DFT results

Crystal  Space group  Case  Theory  Remark  Result
beta-Si3N4  P63/m  vacancy of N next to interstitial H, on the N site with 3 Si neighbours at a mean 1.73 Å, net spin 0 μB at charge 0 and 1 μB at charge -1, in a metastable form at charge -1  HISS  one charge is never the lowest (negative U); such values missed their lab check  structural relaxation energy of the q = 0 state from the atomic positions of the q = -1 state 0.95 eV; Huang–Rhys factor S for relaxation in charge state 0 from the geometry of charge state -1 18; ħΩ (charge 0, 0/-1 configuration coordinate) 45 meV; structural relaxation energy of the q = -1 state from the atomic positions of the q = 0 state 0.89 eV; Huang–Rhys factor S for relaxation in charge state -1 from the geometry of charge state 0 17; ħΩ (charge -1, 0/-1 configuration coordinate) 44 meV
wurtzite GaN  P63mc  Mg on Ga's site next to a vacancy of N, net spin 0 μB at charge +2 and 1 μB at charge +1  DD-r2SCAN  one charge is never the lowest (negative U); such values missed their lab check  structural relaxation energy of the q = +2 state from the atomic positions of the q = +1 state 0.89 eV; Huang–Rhys factor S for relaxation in charge state +2 from the geometry of charge state +1 37; ħΩ (charge +2, +2/+1 configuration coordinate) 21 meV; structural relaxation energy of the q = +1 state from the atomic positions of the q = +2 state 0.99 eV; Huang–Rhys factor S for relaxation in charge state +1 from the geometry of charge state +2 38; ħΩ (charge +1, +2/+1 configuration coordinate) 24 meV
α-Al2O3  -  As substitutional on Al (As_Al), M_tot = 1 μ_B at q = +1, M_tot = 0 μ_B at q = 0  DD-r2SCAN  one charge is never the lowest (negative U); such values missed their lab check  structural relaxation energy of the q = +1 state from the atomic positions of the q = 0 state 1.52 eV; Huang–Rhys factor S for relaxation in charge state +1 from the geometry of charge state 0 20; ħΩ (charge +1, +1/0 configuration coordinate) 68 meV; structural relaxation energy of the q = 0 state from the atomic positions of the q = +1 state 1.73 eV; Huang–Rhys factor S for relaxation in charge state 0 from the geometry of charge state +1 23; ħΩ (charge 0, +1/0 configuration coordinate) 69 meV
m-HfO2  -  O-H pair (O_i–H_i), total magnetic moment 1 μB for q = +2 and 0 μB for q = +1, metastable configuration at q = +1  DFT-r2SCAN  the pair isn't bound at some charges; one charge is only metastable; such values missed their lab check  structural relaxation energy of the q = +1 state from the atomic positions of the q = +2 state 1.49 eV
ordered Hf0.5Zr0.5O2  Pc  H-Mg pair (H_i–Mg_Hf), total magnetic moment 1 μB for q = 0 and 0 μB for q = -1, metastable configuration at q = -1  DFT-r2SCAN  one charge is never the lowest (negative U); from an extrapolated curve; such values missed their lab check  structural relaxation energy of the q = 0 state from the atomic positions of the q = -1 state 0.84 eV; Huang–Rhys factor S for relaxation in charge state 0 from the geometry of charge state -1 22